| crystal | space group | method | formation energy [eV per atom] |
|---|---|---|---|
| ZnCd2 | Fm-3m | PET-OMat-S (machine-learned potential) | 0.03 |